formula, space group, system, theory, result
tetragonal MnCs2F5, P4/mmm, evaluated at temperature T = 300 K, r2SCAN+U, lattice thermal conductivity (κl) along [100] 0.78 W m⁻¹ K⁻¹; lattice thermal conductivity along [010] 0.78 W m⁻¹ K⁻¹; c-axis phonon thermal conductivity kph 1.6 W m⁻¹ K⁻¹
monoclinic CoGeO3, -, evaluated at temperature T = 600 K, r2SCAN+U, cutoff frequency for 50% of the phonon heat transport in 100 nm grains 80 cm⁻¹; cutoff frequency for 90% of the phonon heat transport in 100 nm grains 223 cm⁻¹
orthorhombic Sc2GeS4, Pnma, -, r2SCAN, frequency of the strongest IR mode 261 cm⁻¹; intensity of the strongest IR band 703 km/mol; total integrated IR intensity 5392 km/mol; highest polar LO phonon frequency 387 cm⁻¹
olivine-type MgLiPO4, -, hole-type charge carriers, r2SCAN + SOC, max. power factor/τ (T = 300 K) 8.1 ×10¹⁰ W/(m K² s); max. power factor/τ (T = 600 K) 18 ×10¹⁰ W/(m K² s); max. power factor/τ (T = 900 K) 23 ×10¹⁰ W/(m K² s)
cubic NbAg3Te4, P-43m, -, r2SCAN+rVV10, minimum Nb–Te interatomic distance 2.71 Å; minimum Ag–Te interatomic distance 2.73 Å
orthorhombic ZnMgS2, Pna2_1, -, r2SCAN, Raman shift of the strongest line 116 cm⁻¹; percentage of the total Raman spectral area in the strongest line 19; Raman efficiency (strongest line) 8.3 ×10⁻⁹ per cm per sr; total Raman efficiency S_tot 44 ×10⁻⁹ per cm per sr; average electronic dielectric constant 4.49
orthorhombic SnBa, Cmcm, conduction-band electrons, HSE06 + SOC, Seebeck coefficient at 600 K and a carrier concentration of 1e+18 cm⁻³ -6 μV/K; Seebeck coefficient at 600 K and a carrier concentration of 1e+19 cm⁻³ -6 μV/K; Seebeck coefficient at 600 K and a carrier concentration of 1e+20 cm⁻³ -8 μV/K; Seebeck coefficient at 600 K and a carrier concentration of 1e+21 cm⁻³ -33 μV/K
orthorhombic Lu2Se3, Fddd, -, r2SCAN+rVV10, mean on-site interatomic force constant (IFC) for Lu 131 N/m; mean on-site interatomic force constant (IFC) for Se 109 N/m